Simulation summary

Crystal  Symmetry  Case  Method  Remark  Result
hafnia (HfO₂)  Pca2₁, No. 29  substitutional tantalum impurity at the hafnium site neighboring a substitutional yttrium impurity at the hafnium site, charge +1, spin 1/2, about C1 symmetry, nucleus: Hf with 7 O at 2.05 to 2.21 Å, 2.15 Å from the atom with the most spin  PBEsol on HSE06 geometries  the electron may be partly the host's own  N↑ − N↓ in the atom's Voronoi cell -0.011 electrons
beta-silicon carbide  -  substitutional beryllium impurity at the silicon site, 3C polytype, charge 0, spin 1, about C2v symmetry, nucleus: C with 3 Si at 1.87 Å and 1 Be at 2.11 Å, with the most spin, mean of 2 alike  r2SCAN on HSE06 geometries  -  N↑ − N↓ in the atom's Voronoi cell 0.436 electrons
C-type yttria  -  substitutional fluorine impurity at the oxygen site neighboring an yttrium vacancy, charge -1, spin 1/2, on the Y site with 6 O at a mean 2.28 Å, about C1 symmetry, nucleus: Y with 6 O at 2.21 to 2.37 Å, 2.28 Å from the atom with the most spin  DD-PBE0 on HSE06 geometries  this charge is never the stable one  N↑ − N↓ in the atom's Voronoi cell -0.008 electrons
ordered Hf₀.₅Zr₀.₅O₂  Pc, No. 7  substitutional aluminum impurity at the hafnium site neighboring an interstitial hydrogen atom, polar orthorhombic phase, Hf and Zr in alternate (001) planes, charge -1, spin 1/2, about C1 symmetry, nucleus: Zr with 7 O at 2.04 to 2.31 Å, 3.55 Å from the atom with the most spin  PBEsol on HSE06 geometries  this charge is never the stable one  N↑ − N↓ in the atom's Voronoi cell 0.009 electrons
diamond cubic silicon  -  substitutional gallium dopant neighboring an interstitial cobalt atom, charge 0, spin 1, about C3v symmetry, nucleus: Ga with 4 Si at 2.35 to 2.45 Å and 1 Co at 2.43 Å, part of the defect, 2.43 Å from the atom with the most spin  DD-PBE0 on HSE06 geometries  -  N↑ − N↓ in the atom's Voronoi cell 0.072 electrons
zinc-blende Si₀.₅Ge₀.₅  -  substitutional nickel impurity at the silicon site, an ordered alloy, charge -1, spin 1/2, about Cs symmetry, nucleus: Si with 4 Ge at 2.40 to 2.43 Å, 3.71 Å from the atom with the most spin, mean of 2 alike  hybrid DFT (HSE06)  not the lowest state that a search found; not HSE06's ground state  N↑ − N↓ in the atom's Voronoi cell 0.005 electrons; integrated s spin density inside the atomic PAW sphere 0.002 electrons; p-projected spin magnetization within the atom's PAW sphere 0.002 electrons
monoclinic zirconium dioxide  P2₁/c, No. 14  substitutional sulfur impurity at the oxygen site, charge +1, spin 1/2, on the O site with 3 Zr at a mean 2.09 Å, about C1 symmetry, nucleus: Zr with 6 O at 2.06 to 2.27 Å and 1 S at 2.45 Å, 2.45 Å from the atom with the most spin  PBEsol on HSE06 geometries  this charge is never the stable one  N↑ − N↓ in the atom's Voronoi cell 0.015 electrons
zinc-blende GaAs  F-43m  Sn on Ga's site next to a vacancy of As, charge +1, spin 1/2, about Cs symmetry, nucleus: Ga with 4 As at 2.45 to 2.46 Å, 4.13 Å from the atom with the most spin, mean of 2 alike  r2SCAN on HSE06 geometries  this charge is never the stable one  N↑ − N↓ in the atom's Voronoi cell 0.025 electrons
β-gallium(III) oxide  C2/m, No. 12  substitutional silicon impurity at the gallium site neighboring a substitutional zinc impurity at the gallium site, charge +1, spin 1/2, on the Ga site with 4 O at a mean 1.84 Å and the Ga site with 4 O at a mean 1.84 Å, about C1 symmetry, nucleus: Ga with 4 O at 1.82 to 1.87 Å, 3.26 Å from the atom with the most spin  PBEsol on HSE06 geometries  -  N↑ − N↓ in the atom's Voronoi cell -0.001 electrons
wurtzite GaN  P63mc  Sc on Ga's site next to a vacancy of Ga, charge -1, spin 1, about Cs symmetry, nucleus: Sc with 4 N at 1.97 to 2.16 Å, part of the defect, 4.56 Å from the atom with the most spin  PBEsol on HSE06 geometries  -  N↑ − N↓ in the atom's Voronoi cell 0.013 electrons
B4 zinc(II) oxide  -  substitutional silver impurity at the zinc site neighboring a substitutional nitrogen impurity at the oxygen site, charge -1, spin 1/2, about C3v symmetry, nucleus: Ag with 1 N at 2.14 Å and 3 O at 2.25 to 2.26 Å, part of the defect, 2.14 Å from the atom with the most spin  PBEsol on HSE06 geometries  -  N↑ − N↓ in the atom's Voronoi cell 0.262 electrons
antiferrodistortive STO  -  substitutional molybdenum impurity at the titanium site, charge -1, spin 3/2, about C4h symmetry, nucleus: Ti with 6 O at 1.88 to 1.99 Å, 3.9 Å from the atom with the most spin, mean of 6 alike  DD-PBE0 on HSE06 geometries  some of the distortion may be the host's own  N↑ − N↓ in the atom's Voronoi cell 0.094 electrons